## α-quartz silica, substitutional lead on the silicon site, charge -1, spin 1/2, about C1 symmetry, nucleus: O with 2 Si at 1.62 Å, 3.28 Å from the atom with the most spin
HSE results
¹⁷O principal hyperfine coupling constant (smallest in magnitude): -7.97 MHz
oxygen-17 hyperfine interaction tensor eigenvalue with the middle absolute value: -8.03 MHz
principal component of A(¹⁷O) with the largest absolute value: -11.1 MHz
A_iso^core(¹⁷O): 0.53 MHz

## fluorinated monoclinic HfO2(001), with 7.6 bridging F per nm², surface Hf atom (bonded to 4 O, 2 F and H; 1.1 Å below the adsorbate-free surface's top heavy atom) beside intact adsorbed Si2H6, coverage 0.95 per nm²
r2SCAN ΔSCF on r2SCAN+rVV10 geometries results
remark: its lab check passed, but had no case like this; one of several forms of this termination; the surface is metastable, as it has a lower form; less sure for a transition metal in a compound
ΔBE(Hf 4f7/2) vs. the substrate peak: 0.10 eV
initial-state Hf 4f7/2 chemical shift referenced to the substrate signal: -0.12 eV
ΔBE_final(Hf 4f7/2) vs. substrate peak: 0.22 eV

## F-for-NH2 exchanged GaN(10-10) at 2.0 per nm², with one NH2 on each top Ga and one H on each top N before the exchange, reaction NH2(surface) + HF(g) → F(surface) + NH3(g), 0.99 nm^2 surface supercell
RPBE//r2SCAN+rVV10 results
remark: not checked against measurements
coverage-averaged reaction energy, 0 → this coverage: -1.10 eV
ΔEr averaged over the coverage interval starting at 1.0 nm⁻² and ending at this coverage: -1.10 eV

## amorphous gallium-zinc oxide (1:5 Ga:Zn), Zn atom (bonded to 4 O; 2.40 Å from the defect) at interstitial H (charge -1; as a hydroxyl; nearest metals Zn at 2.3 Å, Zn at 2.3 Å, Ga at 2.4 Å, Zn at 2.4 Å and Zn at 2.6 Å)
LAK on r2SCAN geometries results
remark: such values missed their lab check; a learned potential made the glass; it may ionize in a larger cell; metals trap two of the electrons, and in HSE06 such forms are almost never as stable as charge +1
⁶⁷Zn quadrupole coupling C_Q (eQV_zz/h): 15.6 MHz

## adsorbed SiH2I on the mixed Ru/Si-terminated (110) surface of CsCl-type RuSi with a precoverage of 14.4 Si atoms per nm², cell cross-section 0.97 nm^2
rev-vdW-DF2 results
remark: the surface itself rearranges
shortest Si_ads–Si_surf distance: 2.35 Å
intra-adsorbate Si–H bond length: 1.50 Å
intra-adsorbate Si–I bond length: 2.49 Å

## Ir self-diffusion along the coincidence interface of Ir(111) with Ti-terminated TiN(111), periodic interface cell with 16:13 surface cells, 13.9° between the lattices, TiN strain 0.8% × 0.8%
GGA-PBEsol results
remark: the same calculation in r2SCAN missed its lab check; an idealized interface
energy required to form an Ir self-interstitial: 4.68 eV

## TaP (I41md), free-standing 3.04 nm thick (112) film, 28 atomic layers, unlike faces with the top one Ta-terminated, 300 K, current along [1-10]
PBEsol on rescaled r2SCAN geometries results
remark: not checked against measurements; functionals differ widely on its moments
ballistic electrical conductance per unit transverse length: 4.44 G₀/nm
G_ballistic/A: 0.114 ×10¹⁵ S/m²
ballistic conductance per unit area normalised by its bulk value: 2.10
ratio of electrical conductivity to that of the bulk for a common constant relaxation time: 0.765

## hexagonal La2O3 (P-3m1), Cu on La's site, net spin 0 μB at charge 0 and 1 μB at charge -1
r²SCAN results
remark: it has rearranged away from the named sites; this method missed its lab check
(-/0) CTL above the VBM: 1.26 eV
(-/0) CTL below the CBM: 2.97 eV

## fully passivated Si(100)-2×1 with one NH2 on each dimer atom along one side of the row and one H on each along the other, band of the Si-N stretch of NH2 bonded to Si (2 modes per cell) at the reacting site after the step N-H* + SiMe3(NMe2) → N-SiMe3* + HNMe2, supercell cross-section 1.2 nm²
rev-vdW-DF2 results
remark: not checked against measurements; the product may have lower forms
IR intensity per cell with the field normal to the surface: 14 km/mol

## amorphous indium-gallium oxide (2:1 In:Ga), O atom (bonded to 2 In and 1 Ga; 3.26 Å from the defect) at an O vacancy holding one H (charge -1; as H on metal; the missing O was bonded to 2 In and 2 Ga; nearest metals In at 1.9 Å, Ga at 1.9 Å, Ga at 2.1 Å, In at 2.6 Å and Ga at 3.5 Å)
LAK on r2SCAN geometries results
remark: such values missed their lab check; a learned potential made the glass; metals trap two of the electrons, and in HSE06 such forms are almost never as stable as charge +1
nuclear quadrupole coupling constant C_Q of ¹⁷O: 5.17 MHz

## hydroxylated α-Al2O3(0001), with 15.3 bridging OH per nm², reaction O-AlMe(OiPr)* + H2O2 → O-Al(OMe)(OiPr)* + H2O (oxidant's insertion; following O-H* + AlMe2(OiPr) → O-AlMe(OiPr)* + CH4; the grafted Al is bonded to one O and one OH of the surface), 1.37 nm² cell
transition-state theory on RPBE//r2SCAN+rVV10 results
remark: not checked against measurements
log10 of the number of barrier crossings per second per free site from the gas at 1 Torr, 200 °C: -1.8
log10 of the number of barrier crossings per second per free site from the gas at 1 Torr, 300 °C: -1.3
log10 of the number of barrier crossings per second per free site from the gas at 1 Torr, 400 °C: -0.9
log10 k (s⁻¹) for barrier crossing from the adsorbed state, 100 °C: 5.2
log10 k (s⁻¹) for barrier crossing from the adsorbed state, 200 °C: 6.7
log10 k (s⁻¹) for barrier crossing from the adsorbed state, 300 °C: 7.8

## Fe on Mo's site beside O on S's site in free-standing monolayer 2H-MoS2
HSE results
remark: such sites, shapes and spins missed their lab check
shortest O–Mo interatomic distance at charge 0: 2.00 Å
Bader charge of the O atom in charge state 0: -1.09 e
shortest Fe–O interatomic distance at charge -1: 2.09 Å
Bader charge of the Fe atom in charge state -1: 1.25 e
shortest O–Mo interatomic distance at charge -1: 2.00 Å
Bader charge of the O atom in charge state -1: -1.10 e

## ordered Ga0.75Al0.25P (#215), substitutional zirconium on the gallium site, chemically ordered alloy, elemental reservoirs (Δμi = 0 for all species)
HSE results
remark: a hybrid suits this metal reservoir poorly; not checked against measurements
E_form (EF at midgap): 0.64 eV
stable charge state q at midgap EF: 1 e
E_form at the VBM (q = +1): -0.50 eV
E_form at the VBM (q = 0): 0.90 eV
E_form at the VBM (q = -1): 3.11 eV

## GaN(000-1)-(2×2)-Ga_ad, clean surface, neutral P atom on N's site, periodic surface cell, 1.05 nm²
RPBE//r2SCAN+rVV10 results
remark: r2SCAN+rVV10 missed its lab check
segregation energy E(adatom-bearing top-layer site) − E(atomic layer 5): -1.65 eV
E_seg (atomic layer 5 → threefold site in layer 1, negative = favorable): -1.52 eV
segregation energy, E(atomic layer 3) − E(atomic layer 5): -1.28 eV

## Ir(111), with a quarter layer of O in fcc hollows (2×2), Nb atom (bonded to 5 Cl, and to O of the surface) of intact adsorbed NbCl5, coverage 0.98 per nm²
PBEsol ΔSCF on r2SCAN+rVV10 geometries results
remark: not checked against measurements; partly dissociated, with a bond stretched by over 18%; at best metastable, as a reacted form is lower; a bond of the surface opens; less sure for a transition metal in a compound
EB(Nb 3d5/2) + Φ(adsorbate-free surface) − EB(Nb 3d5/2 of Nb bonded to 5 Cl in gas-phase NbCl5): -3.33 eV

## rhodium (100) substrate carrying an adsorbed layer of atomic chlorine, cell cross-section 1.16 nm^2
r2SCAN+rVV10//rev-vdW-DF2 results
adsorbate formation energy averaged over the layer, 10.3 nm⁻², with the chemical potential set by Cl2(g): -2.07 eV
adsorbate formation energy averaged over the layer, 13.8 nm⁻², with the chemical potential set by Cl2(g): -1.25 eV

## glassy Zn2SiO4, reaction Si-O + NH3 → Si-NH2 + H-O of one molecule with one Si-O bond, one representative site: d(Si–O) = 1.61 Å, attacked Si neighbors 4 O, leaving O neighbors 1 Si + 2 Zn, ∠Si–O–X = 108°, 143° from this bond
transition-state theory on r2SCAN+rVV10 results
remark: not checked against measurements; a learned potential made the glass; other bonds change too; the search is unsure in glasses with a metal; the attacked bond doesn't fully break; no tunnelling or back reaction
log10 of the reaction rate per bond in s⁻¹ at 400 °C, in equilibrium with the gas at 1 bar: -9.9
log10 of the reaction rate per bond in s⁻¹ at 900 °C, in equilibrium with the gas at 1 bar: -3.6

## MoO2Br2* dissociation into MoOBr2* and O* on the Si-terminated (112) surface of tetragonal MoSi2 with 5.6 preadsorbed I atoms per nm², cell cross-section 1.24 nm^2
RPBE//rev-vdW-DF2 results
remark: the surface itself rearranges; the layer rearranges into a higher form than its reference, and a lower one may exist; the barrier may be too high, as the path starts above the reactants' lowest state; the search may have missed a lower arrangement of the layer; the reactant is unbound in this method, so this means little
transition-state energy relative to the adsorbed reactant: 1.23 eV

## boron arsenide (#216), Zr on B's site at the coherent twin boundary on (111), rotational twin, charge state +1
r2SCAN (VASP) results
Bader charge on Zr at the site closest to the fault plane: 1.6 e
minimum Zr–As separation for the site nearest the fault plane: 2.432 Å
off-center displacement of Zr at the site closest to the fault plane: 1.00 Å
net atomic charge of Zr from Bader analysis, far from the fault: 1.6 e
shortest Zr–As bond length far from the fault: 2.433 Å
distance of the Zr atom from its ideal site in the bulk-like region far from the fault: 1.00 Å

## tantalum (#229), palladium–vacancy pair, lowest-energy structure on the migration pathway
RPBE results
remark: the same calculation in PBEsol missed its lab check
trace of the relaxation volume tensor: -11.8 Å3

## an adlayer of CO on Al-terminated Ni2Al3(10-11), 1.21 nm² cell
rev-vdW-DF2 results
remark: the surface itself rearranges; a forced packing, past saturation
work function of the adsorbate-covered surface at 14.1 per nm²: 5.13 eV
average QTAIM (Bader) charge per adsorbate at 14.1 nm⁻²: -0.91 e

## reaction Al(CH3CH(CH2)CH3)(acac)* → Al(acac)* + CH3CH(CH2)CH3* on Al/Cu-terminated θ-CuAl2(101), acac: acetylacetonate
RPBE//rev-vdW-DF2 results
remark: this method puts whole depositions too far uphill
surface reaction energy ΔE, each adsorbate in its own cell: 0.53 eV

## non-crystalline Ga2O3, O atom (bonded to 2 Ga; to 3 Ga without the defect; 1.91 Å from the defect) at interstitial H (charge +1; as a hydroxyl; nearest metals Ga at 2.4 Å, Ga at 2.5 Å, Ga at 2.5 Å, Ga at 2.6 Å and Ga at 3.0 Å)
LAK on r2SCAN geometries results
remark: such values missed their lab check; a learned potential made the glass
nuclear quadrupole coupling constant C_Q of ¹⁷O: -3.52 MHz

## a-InGaZnO4 model prepared by cooling at 270 K/ps, O atom (bonded to 1 In, 1 Ga and 1 Zn; 3.87 Å from the defect) at interstitial H (charge -1; as a hydroxyl; nearest metals Zn at 2.3 Å, Zn at 2.4 Å, In at 3.0 Å, Ga at 3.0 Å and In at 3.0 Å)
r²SCAN results
remark: not checked against measurements; a learned potential made the glass; metals trap two of the electrons, and in HSE06 such forms are almost never as stable as charge +1; without the cell's charged background, about 0.2 eV higher per unit of positive charge; with the core hole its sign may differ
initial-state O 1s binding energy relative to the average for oxygen in the defect-free film: -0.01 eV
initial-state contribution to the O 1s binding energy shift, referenced to the same atom with no defect present: 0.05 eV